Calculated properties

triclinic C22H30N2O12 [#2]
functional: r2SCAN + spin-orbit coupling
valence spin splitting: 0.00 meV
valence spin splitting coefficient α: 0.00 eV Å
conduction spin splitting: 0.00 meV
conduction spin splitting coefficient α: 0.00 eV Å

Ag2PS3 [P212121]
functional: r2SCAN + spin-orbit coupling
valence spin splitting: 23 meV
valence spin splitting coefficient α: 0.18 eV Å
conduction spin splitting: 2 meV